Task: estimate the PBEsol ΔSCF on HSE06 geometries result for an Al atom (bonded to 3 O at 1.72 to 1.82 Å and 1 N at 1.90 Å; bonded to the added N; 0.6 Å into the amorphous InGaZn4O7 from the interface) at an O vacancy with added N (charge -1; 0.9 Å into the amorphous InGaZn4O7 from the interface) in a stack of amorphous Al2O3 on an amorphous InGaZn4O7 substrate (remark: atoms' shifts narrowly missed their lab check; one small model of the interface; the frozen core made Al's shifts 12% off in test molecules; includes this model's interface dipole).
Answer: Al 2p binding energy shift relative to the average inside the defect-free amorphous Al2O3 -1.07 eV, initial-state Al 2p CLS vs. the mean line of the defect-free a-Al2O3 interior -0.74 eV and core-hole relaxation contribution to the Al 2p chemical shift vs. the defect-free a-Al2O3 interior average -0.33 eV

Task: estimate the HSE06 ΔSCF result for an Al atom (bonded to 4 O at 1.77 to 1.85 Å and 1 Cl at 2.36 Å; bonded to the added Cl; 0.3 Å into the amorphous InGaZnO4 from the interface) at an O vacancy with added 2 Cl (charge 0; 0.4 Å into the amorphous InGaZnO4 from the interface) in a stack of amorphous Al2O3 on an amorphous InGaZnO4 substrate (remark: atoms' shifts narrowly missed their lab check; one small model of the interface; includes a wider rearrangement of the stack; the frozen core made Al's shifts 12% off in test molecules).
Answer: Al 2p BE shift vs. the same atom without the defect 0.18 eV